compound; symmetry; system; functional; remark; result
MoP₂ (molybdenum diphosphide); Cmc2₁; -; LDA; -; volume per atom 14 Å³ per atom
Nb5Cr2; R-3m; -; PET-OMat-S (machine-learned potential); -; lowest zone-center optical phonon frequency (negative if imaginary) 136.8 cm^-1
Hg₃Se₂Te; P31m; -; HSE06; -; calculated E_g 0.0 eV
Tl₂VSCl₅; I4mm; at the lattice parameters of Tl₂TaSCl₅; rMS-RPBEl; -; calculated min. direct gap 1.257 eV
In₂Si₂O₇ (indium pyrosilicate); C2/m; -1.6% [001] uniaxial strain; PBEsol; -; electron effective mass 0.35 m_e
RhSeSO8; Cm; -; HLE16; -; "589 nm reflectivity 16.30 %; real refractive index (589 nm) 2.325; imaginary part of the refractive index at 589 nm 0.234; real refractive index (193 nm) 1.475; imaginary part of the refractive index at 193 nm 0.419"
Co2Cu; I4/mcm; -; EAM (force field); without LO-TO splitting; ω_max(Γ) 392 cm^-1
HgCd₅Se₃Te₃; Pm; -; PBEsol; -; formation enthalpy -0.4 eV atom⁻¹